DFT results

At the r2SCAN meta-GGA level, Ba2CaSi6 (R-3) shows a mean atomic volume of 24.4 Å^3/atom.

According to HSE06 hybrid DFT, ScIrCoIn (F-43m) has a lowest Γ-point phonon frequency excluding acoustic modes (imaginary reported as negative) of 169.1 cm^-1.

According to HSEsol, tetragonal BaAgS2 (P4/mmm) has a density of states within about 0.4 eV of the Fermi energy of 0.210 states/eV per atom.

According to DFT-LDA, trigonal CsCdTlCl6 (P312) has an E_f of -1.32 eV/atom.

According to GGA-PBEsol, InAu2Sb (R-3m) (+1.6% uniaxial strain along [1-100]) (remark: without LO-TO splitting) has a maximum zone-center phonon frequency (no LO-TO splitting) of 126 cm^-1.

At the PBEsol+U level, trigonal CsLiZnF6 (P312) shows a density of states within about 0.2 eV of the Fermi energy of 1.868 states/eV per atom.

According to SevenNet-0+D3(BJ) (machine-learned potential), tetragonal SeO2 (P4_2/mbc) (+0.75% shear deformation between [110] and [001]) has a strain energy per atom of -0.522 meV per atom and a shear stress τ of -0.080 GPa.

According to BEEF-vdW, cubic Fe2CoSi (F-43m) (using the Fe2CoGe cell parameters) (remark: without LO-TO splitting) has a maximum zone-center phonon frequency (no LO-TO splitting) of 289 cm^-1.

According to GGA-PBEsol, tetragonal Cs2Li4Br5Cl (I-42m) has an incompressibility of 20 GPa.

At the r2SCAN meta-GGA level, triclinic ordered Rb0.25K0.75IBr0.5Cl0.5 (P1) shows a v_t (polycrystal) of 1.091 km/s and an elastic Debye temperature θ_D of 106.2 K.

At the GW (G0W0@r2SCAN) level, ScSbNi2O6 (R3) (-1.5% biaxial strain in the (11-20) plane) (remark: not the ground state) shows a calculated band gap of 4.05 eV.

At the GGA-PBEsol level, tetragonal Zr6IrPd (I4/mmm) (using the Ti6IrPd cell parameters) shows a density of states within about 0.2 eV of the Fermi energy of 0.703 states/eV per atom.

According to GGA-PBEsol, rhombohedral Cd3Zn4Se7 (R3m) ((0001) in-plane biaxial strain of +2%) has a strain energy per atom of 6.068 meV per atom and a direction-averaged in-plane stress σ_ip (positive for tension) of 1.926 GPa.

According to HISS+SOC, orthorhombic Hf2ZrGa3Al6 (Fmmm) (at a pressure of 2 GPa) has a mean atomic volume of 16.8 Å^3/atom.

Experimentally, SiO2 (P3221) has a band gap of 9.0 eV (quartz, approximate). At the HSE06 hybrid DFT level, alpha-quartz SiO2 (P3221) shows a calculated band gap of 7.80 eV.

According to r2SCAN meta-GGA, monoclinic TiTeH2 (Cm) has a crystallographic density D_x of 6.058 g/cm^3, a mean nearest-neighbor separation of 2.143 Å and an average distance between Ti and its 6 nearest neighbours of 2.030 Å.

According to r2SCAN meta-GGA, TlHBr (Immm) (remark: without LO-TO splitting) has a maximum zone-center phonon frequency (no LO-TO splitting) of 4376 cm^-1.

According to r2SCAN+D3(BJ), monoclinic AgAuCl4 (C2/c) (+2% biaxial strain parallel to (001), zero out-of-plane strain) has a strain energy per atom of 2.016 meV per atom and a direction-averaged in-plane stress σ_ip (positive for tension) of 0.616 GPa.

At the rVV10 level, trigonal TiSnPtTe6 (P3m1) shows a mean atomic volume of 29.5 Å^3/atom.

According to LDA+SOC, orthorhombic Sr2CdAu (Amm2) has a density of states within about 0.2 eV of the Fermi energy of 0.635 states/eV per atom and an average electron speed at the Fermi level of 4.181 10⁵ m/s.

At the GGA-PBEsol level, trigonal Ag2ZnGa2 (P-3m1) shows a density of states within about 0.2 eV of the Fermi energy of 0.205 states/eV per atom, an intraband plasma frequency ω_p (isotropic average) of 6.401 eV, a free-carrier plasma energy in the ab plane of 6.388 eV, a ħω_p,c of 6.424 eV, a bulk resistivity × MFP, directional mean of 13.45 10⁻¹⁶ Ω m² and a bulk resistivity × MFP, basal plane of 13.60 10⁻¹⁶ Ω m².

At the r2SCAN meta-GGA level, monoclinic ordered MgHf0.5Zr0.5N2 (P2/m) shows an E_f of -1.63 eV/atom.

At the GGA-PBEsol level, tetragonal CdSc2O4 (P-42m) shows a low-frequency dielectric constant of 7.9.

At the r2SCAN+SOC level, HfTaN (Cmmm) shows an E_f of -1.11 eV/atom.